First-principles data

Ti11OsB24 (space group R-3m), (01-12) surface by DFT-r2SCAN → surface energy 3.4 J/m2
orthorhombic Mg5Se4S(103) surface (space group Immm, no. 71) by DFT-r2SCAN → surface energy 0.5 J/m2